With DFT-r2SCAN, we obtain for Sc6Ru3Pd2 (Immm) an average volume per atom of 18.0 Å3/atom. With DFT-PBEsol, we obtain for TiPd2CoSi4 (Pm) an average volume per atom of 13.6 Å3/atom. Calculations on Al₂NO (R-3m) with DFT-PBEsol yield an average volume per atom of 9.5 Å3/atom. Calculations on Al2PSb (I-42d) with DFT-PBEsol yield an average volume per atom of 24.4 Å3/atom.